Simulation summary

Zr3HfPb2Ba2O12 (space group P-4m2); MS1 (remark: doubtful: it includes the strain energy of another functional's geometry); E_mix (ref. BaPbHf2O6 and BaPbZr2O6, both Fm-3m) 0.051 meV/atom